* TiN(111)/orthorhombic Hf0.5Zr0.5O2/TiN(111) stack, interstitial H (1.8 Å into the orthorhombic Hf0.5Zr0.5O2 from the electrode's outer plane that the polarization points towards; nearest its centre are H at 0.0 Å, Ti at 1.8 Å and Zr at 2.0 Å) in a stack: PBEsol on r2SCAN geometries (remark: atoms' shifts narrowly missed their lab check; one small model of the interface; the stack's own moments are left out) initial-state Ti 2p binding-energy shift caused by the defect (one atom 3.4 Å from the defect's centre) -0.01 eV, initial-state N 1s binding-energy shift caused by the defect (one atom 3.5 Å from the defect's centre) 0.05 eV, initial-state N 1s binding-energy shift caused by the defect (one atom 3.6 Å from the defect's centre) 0.00 eV, initial-state Zr 3d binding-energy shift caused by the defect (one atom 3.6 Å from the defect's centre) 0.04 eV